Computed values

AgCuZn2 in Pmm2 by DFT-r2SCAN → volume 14 Å³ per atom
CaCrMnP₂ in I4̄m2, +1.5% (100) biaxial strain by PET-OMat-S (machine-learned potential) → energy relative to the unstrained cell 2.197 meV/atom, mean in-plane stress, positive in tension 1.461 GPa
Bi₂O₂Se in I4/mmm, +2% (100) biaxial strain by DFT-HSE06 → calculated smallest direct gap 1.891 eV, energy relative to the unstrained cell 6.725 meV/atom, mean in-plane stress, positive in tension 2.865 GPa
TiPdGe in P6̄2m, +3.6% (0001) biaxial strain by r2SCAN-L → density of states within about 0.2 eV of the Fermi level 0.438 states/eV per atom, energy relative to the unstrained cell 19.17 meV/atom, mean in-plane stress, positive in tension 4.710 GPa